orthorhombic HfV3O8 (space group Cmmm); DFT (PBEsol); electronic density of states near the Fermi level (within about 0.4 eV) 0.411 states/eV per atom; spin polarization P close to the Fermi level 93.95 %; largest atomic spin magnetic moment 1.040 μB